DFT results

Crystal  Space group  Method  Result
CuInTi₄Se₈  R3m  DFT-r2SCAN  spacing between the uppermost valence band and the next one of like spin 0.00 eV
Mg₂InWO₆  P1  r2SCAN+U  energy separation between the spin-up and spin-down valence band maxima 2.18 eV; spin splitting between the conduction band edges 0.43 eV
Ti₂NiGa  P4/mmm  DFT-r2SCAN  TCW 192 K
C₈H₈O₁₄P₂Sn₄  P2₁/c  r2SCAN+rVV10  C11 40.5 GPa; C12 14.2 GPa; C13 10.0 GPa; C22 44.4 GPa; C23 9.4 GPa; C33 42.7 GPa